Computed values

Within AM05, neutral antisite aluminum on the yttrium sublattice in YAP (yttrium orthoaluminate) (40-atom supercell, referenced to the pure elements) (remark: doubtful: it includes the strain energy of another functional's geometry) is found to have a formation enthalpy of 3.84 eV.

Within SevenNet-0 (machine-learned potential), a neutral aluminum-site vacancy (next to 8 Al and 4 Mg) in MgAl2 (Cmcm) (36-atom cell, Al-rich growth conditions) is found to have a formation enthalpy of 0.34 eV.